Simulation summary

Calculations on W₂Sn₂Se₅Te₃ (space group P3m1) with LDA+SOC yield a calculated electronic band gap of 0.00 eV.
With HSE06, we obtain for PbSe (space group Cmcm) a calculated electronic band gap of 1.24 eV. Experiment gives PbSe (cubic, Fm-3m) a band gap of 0.28 eV (direct).
With HSE06, we obtain for TiSrO₃ (space group R3m) a calculated electronic band gap of 3.58 eV. Measurements on TiSrO3 (cubic perovskite, Pm-3m) find a band gap of 3.2 eV.
With r2SCAN, we obtain for ZnCl₂ (space group R-3m) a calculated electronic band gap of 4.88 eV.
With PBEsol, we obtain for Al4P3As (space group Pm) (-1.5% biaxial strain in the (100) plane) a calculated electronic band gap of 1.16 eV.
With HSE06, we obtain for TiPtS2Se2 (space group P2/m) a calculated electronic band gap of 0.72 eV.
With HSE06@PBE, we obtain for SnWO5 (space group Pmc21) (+2% uniaxial strain along [001], other dimensions held) a calculated electronic band gap of 3.36 eV.
Calculations on Be₂Cd₄S₃Se₃ (space group P3m1) with HSE06 yield a calculated electronic band gap of 2.02 eV.
With HSE06@PBE, we obtain for a freestanding sheet of GaInSSe a calculated electronic band gap of 2.36 eV.
Calculations on GaScO₃ (space group P6₃/mmc) with HSE06 yield a calculated electronic band gap of 4.66 eV.
With HSE06, we obtain for a sheet of BN (+1% biaxial strain in its plane) a calculated electronic band gap of 5.66 eV.
With GFN1-xTB (tight binding), we obtain for SnSi₃Ge₄ (space group P-43m) (+2% biaxial strain in the (001) plane, other dimensions held) (remark: doubtful: the gap is so narrow that the bands may be crossed or inverted) a calculated electronic band gap of 0.10 eV.
Calculations on YScAl2N4 (space group Pmm2) with PW91 yield a calculated electronic band gap of 0.85 eV.
Calculations on TiZrGe₂ (space group Pmma) (+3% shear strain between [010] and [001]) with PBEsol yield a calculated electronic band gap of 0.00 eV.
With PBE, we obtain for AlF₃ (space group R-3c) (on the lattice of CrF3) a calculated electronic band gap of 7.07 eV. In experiments on unstrained AlF3 (R-3c), the band gap is 11.0 eV (approximate value).
Calculations on B₄SbN₃ (space group P-43m) with PBE yield a calculated electronic band gap of 0.00 eV.